DFT results

GW (G0W0 from PBE) predicts that CsI (Pm-3m) (on the lattice of CsBr) has a calculated energy band gap of 5.71 eV. As measured, unstrained CsI (B2 (CsCl-type), Pm-3m) has a band gap of 6.3 eV. WC predicts that PtHg2 (P4/mmm, #123) (under uniaxial strain of +3% in the [110] direction, other dimensions fixed) has a calculated energy band gap of 0.00 eV. SCAN predicts that TiTaMo6 (P4/mmm) (+3% uniaxial strain along [100]) has a calculated energy band gap of 0.00 eV. DFT (PBEsol) predicts that NiCo2S4 (Fd-3m) (+0.8% uniaxial strain along [110]) has a calculated energy band gap of 0.00 eV. Experiment gives unstrained NiCo2S4 (spinel, Fd-3m) a band gap of 0 eV (metallic, no gap).